First-principles data

[r2SCAN+D4] CsNaPH [P3m1], under an applied pressure of 2 GPa: total (electronic + ionic) dielectric constant = 8.3
[SOGGA] Na5PS [P4/mmm] (remark: doubtful): total (electronic + ionic) dielectric constant = 15.3
[GGA-PBEsol] HfThCl8 [I-4m2], +1% (110) biaxial strain: total (electronic + ionic) dielectric constant = 12.7
[GGA-PBEsol] In5AlP6 [Pmm2] (remark: doubtful): total (electronic + ionic) dielectric constant = 13.4
[r²SCAN] LiNbO3-type zinc metatitanate, -1.5% (0001) biaxial strain: total (electronic + ionic) dielectric constant = 30.1 [measured: unstrained ZnTiO3 (R-3): static permittivity = 21 (ceramic, microwave frequency)]
[r²SCAN] MgAg2TiSe4 [I-4]: total (electronic + ionic) dielectric constant = 10.6
[GGA-PBEsol] BaBeAsH [P3m1]: total (electronic + ionic) dielectric constant = 14.7
[GGA-PBEsol] RbNaTiO3 [Cmcm]: total (electronic + ionic) dielectric constant = 10.8
[GGA-PBEsol] SrCaPb2TeSe3 [Pm] (remark: doubtful): total (electronic + ionic) dielectric constant = 32.1
[GGA-PBEsol] YCd2PO6 [R-3]: total (electronic + ionic) dielectric constant = 32.2
[r²SCAN] RbSc2F7 [Cmmm]: total (electronic + ionic) dielectric constant = 8.5
[GGA-PBEsol] Ca3Ga2P4 [C2/c] (remark: doubtful): total (electronic + ionic) dielectric constant = 20.3
[r²SCAN] yttrium fluoroselenide [Pnma] (remark: doubtful): total (electronic + ionic) dielectric constant = 12.1
[GGA-PBEsol] zircon lutetium orthovanadate, under uniaxial strain of +1.2% in the [001] direction: total (electronic + ionic) dielectric constant = 12.7
[GGA-PBEsol] SrCaNI [P-3m1]: total (electronic + ionic) dielectric constant = 15.6
[r²SCAN] SrSnSeO6 [P312], on the lattice of SrSnTeO6: total (electronic + ionic) dielectric constant = 11.1
[GGA-PBEsol] BeHgZnS3 [Imm2] (remark: doubtful): total (electronic + ionic) dielectric constant = 13.4
[GGA-PBEsol] Zn6Ta3VO16 [Cm]: total (electronic + ionic) dielectric constant = 12.3
[GGA-PBEsol] AlB4N5 [R3m]: total (electronic + ionic) dielectric constant = 8.3
[r²SCAN] NaLuBi2O6 [R3] (remark: doubtful): total (electronic + ionic) dielectric constant = 21.7
[GGA-PBEsol] BaAl2SnO6 [R-3]: total (electronic + ionic) dielectric constant = 10.4
[r²SCAN] Na2Li2CaP2 [R-3m]: total (electronic + ionic) dielectric constant = 14.0
[GGA-PBEsol] ScGa2AlN4 [P3m1]: total (electronic + ionic) dielectric constant = 11.1
[r²SCAN] Y4N2BrCl5 [Cm]: total (electronic + ionic) dielectric constant = 8.3